Calculations on a surface Si atom (bonded to O and 2 C, and to O of the adsorbate; 1.4 Å below the adsorbate-free surface's top heavy atom) beside reacted SO2 (turned into CH3O2S (with CH3 from the slab, on Si)) on (101) surface of α-cristobalite SiO2 bearing 2.4 trimethylsiloxy and 2.4 OH groups per square nanometer (areal coverage of 0.61 per square nanometer) with r2SCAN+rVV10 (remark: one of several forms of this termination; other products may be lower) yield a Si–O bond length of 1.65 Å, a shortest Si–C bond length of 1.84 Å, a maximum bond distance r_max(Si–C) of 1.85 Å and a Si–O bond length to the adsorbate of 1.68 Å.
Calculations on Ga on Al's site next to Si on Al's site in theta-Al2O3 (C2/m) (charge -1, C1 symmetry) with HSE06 at r2SCAN's lattice yield a shortest Si–O bond length at the defect of 1.649 Å.